formula & case & method & remark & mean bond distance of the stretching bonds [angstrom] \\
\hline
H/Si(111) (H-capped everywhere but the reacting site) & band of the symmetric B-H stretch of BH2 bonded to Si (one mode per cell) at the reacting site after the step BH3(g) → BH2* + H* (at two neighbouring top atoms (bare Si and bare Si)), lateral cell size 1.2 nm² & rev-vdW-DF2 & the product may have lower forms & 1.202 \\